CaMnRuGe2 (space group I-4m2) was studied in LDA (remark: doubtful: it includes the strain energy of another functional's geometry), where its formation energy equals -0.42 eV/atom. A (010)-oriented surface of BaRh2In5 (space group Immm) (slab thickness = 19.5 Å) was studied in r²SCAN, where its calculated band gap equals 0.00 eV. Within r²SCAN, a (010) film of Ru2CuAl3 (about 12 Å thick ({110} on the underlying cubic axes), with Co for the outermost Ru) is found to have a magnetic moment of 0.25 μB/atom. A (110)-oriented surface of Mn2Fe3Pt2Ni3 (space group P4mm) (slab thickness = 3.7 Å) was studied in HSEsol (remark: not the ground state), where its calculated band gap equals 0.00 eV.